Simulation summary

cubic STO, C_{O} / r2SCAN / distance from the C atom to its nearest neighbour, Ti (charge -2): 1.88 Å / displacement of the C atom from the lattice site (charge -2): 0.18 Å